LaSb₅O₁₂(101̄4)/AlAs(110) stack; r2SCAN+rVV10 with HSE06 band edges; barrier height for holes going from the film to the substrate: -2.65 eV; barrier height for electrons going from the substrate to the film: 0.0694 eV
BeTe(110)/PrScO₃(100) stack; r2SCAN+rVV10 with HSE06 band edges (remark: 4f levels left out); barrier height for holes going from the film to the substrate: 3.05 eV; barrier height for electrons going from the substrate to the film: -0.630 eV
RuSi(100)/MgF₂(100) stack; r2SCAN+rVV10 with HSE06 band edges; barrier height for holes going from the film to the substrate: 6.43 eV; barrier height for electrons going from the substrate to the film: -2.51 eV
NbO₂(101)/Ag₂BaSnS₄(001) stack; r2SCAN+rVV10 with HSE06 band edges; barrier height for holes going from the film to the substrate: -0.831 eV; barrier height for electrons going from the substrate to the film: -0.634 eV
InNbO₄(010)/Nb₂O₅(111) stack; r2SCAN+rVV10 with HSE06 band edges; barrier height for holes going from the film to the substrate: -0.205 eV; barrier height for electrons going from the substrate to the film: 0.557 eV
P-3m1 BaMg2P2(0001) on F-43m GaP(111)A, fit 3; r2SCAN+rVV10 with HSE06 band edges; barrier height for holes going from the film to the substrate: -0.652 eV; barrier height for electrons going from the substrate to the film: -1.11 eV
Ca₃Ti₂O₇(100)/hexagonal GaN(112̄0) stack; r2SCAN+rVV10 with HSE06 band edges; barrier height for holes going from the film to the substrate: -2.22 eV; barrier height for electrons going from the substrate to the film: -1.39 eV
F-43m ZnSe(110) on P212121 Ag2GeO3(001); r2SCAN+rVV10 with HSE06 band edges; barrier height for holes going from the film to the substrate: -0.109 eV; barrier height for electrons going from the substrate to the film: 0.994 eV
PbI₂(0001)/TlI(010) stack; r2SCAN+rVV10 with HSE06 band edges; barrier height for holes going from the film to the substrate: -1.21 eV; barrier height for electrons going from the substrate to the film: -1.26 eV
BaHfN₂(001)/BaSnO₃(100) stack; r2SCAN+rVV10 with HSE06 band edges; barrier height for holes going from the film to the substrate: 1.67 eV; barrier height for electrons going from the substrate to the film: 1.23 eV
SrSnO₃(010)/KNbO₃(100) stack; r2SCAN+rVV10 with HSE06 band edges; barrier height for holes going from the film to the substrate: 0.876 eV; barrier height for electrons going from the substrate to the film: 1.16 eV
LiAlGe(110)/AlWO₄(201̄) stack; r2SCAN+rVV10 with HSE06 band edges; barrier height for holes going from the film to the substrate: 1.93 eV; barrier height for electrons going from the substrate to the film: -0.0794 eV
F-43m BAs(110) on Fm-3m HoN(100), fit 2; r2SCAN+rVV10 with HSE06 band edges (remark: 4f levels left out); barrier height for holes going from the film to the substrate: -0.557 eV; barrier height for electrons going from the substrate to the film: 0.367 eV
SrY₂O₄(100)/Si(111) stack, lattice match 2; r2SCAN+rVV10 with HSE06 band edges; barrier height for holes going from the film to the substrate: -2.44 eV; barrier height for electrons going from the substrate to the film: 1.75 eV
Al₂Ge₂O₇(111̄)/CuGaS₂(103) stack; r2SCAN+rVV10 with HSE06 band edges; barrier height for holes going from the film to the substrate: -3.02 eV; barrier height for electrons going from the substrate to the film: 0.457 eV
TiP₂S₆(100)/Ta₃N₅(110) stack; r2SCAN+rVV10 with HSE06 band edges; barrier height for holes going from the film to the substrate: -1.12 eV; barrier height for electrons going from the substrate to the film: -1.03 eV